Simulation summary

Al4ZrSiO10 [Amm2]
functional: PBEsol
remark: doubtful: the cell and its end members may not have kept one structure
mixing energy relative to Al$_{2}$SiO$_{5}$ and Al$_{2}$ZrO$_{5}$ in the Cmcm structure: 21.15 meV atom⁻¹